Computed values

amorphous SiCN:H dielectric whose H atomic fraction is 39% (represented by Si36N22C28H54), reaction Si-CH3 + NH3 → Si-NH2 + CH4 of one molecule with one Si-CH3 bond, one bond picked for low TS energy, initial length 1.86 Å, attacked Si coordination: 2 N + 2 C, leaving C coordination: 3 H + 1 Si (110°, 111°, 112° to the bond), values for the product; r2SCAN+rVV10 (remark: the glass is a bond-switching model); net Bader charge of the silicon atom under attack: 3.05 e; q_Bader(N of the molecule): -1.62 e